With DFT (PBE), we obtain for 2H-silicon carbide (P6₃mc, no. 186) (uniaxial strain ε = +0.5% along [0001]) a lattice parameter a of 3.090 angstrom, a c-axis lattice parameter of 5.099 angstrom, a crystallographic density D_x of 3.157 g/cc, a mean NN distance of 1.894 angstrom, a shortest C nearest-neighbour distance of 1.894 angstrom and a longest center-to-vertex distance in the C coordination polyhedron of 1.914 angstrom. When unstrained SiC (2H (wurtzite), P63mc) is measured, a = 3.08, c = 5.05 Å. When unstrained SiC (2H wurtzite, P63mc) is measured, the density is 3.2 g/cm³ (single crystal, X-ray density, X-ray diffraction).
With MACE-MPA-0 (machine-learned potential), we obtain for BaPbZr₂O₆ (Pmm2, no. 25) (remark: without LO-TO splitting) a highest-frequency Γ mode without LO–TO splitting of 690 1/cm.